{"compound": "Sr2Cu16Zn", "space_group": "R3m", "method": "r²SCAN", "Cu 3d PDOS per atom integrated over occupied states": 9.8, "band center ε_3d − EF of occupied Cu states [eV]": -3.09, "Zn 3d PDOS per atom integrated over occupied states": 10, "band center ε_3d − EF of occupied Zn states [eV]": -7.72}
{"compound": "KYPuCl6", "space_group": "P-31c", "method": "r2SCAN+rVV10 shifted to the HSE06 gap", "long-wavelength index of refraction": 1.87, "ε∞": 3.49, "n at 589 nm": 1.48, "long-wavelength birefringence": 0.230, "Δn at 589 nm": 0.155, "direct-transition absorption onset at α = 1 × 10⁴ cm⁻¹ [eV]": 1.78}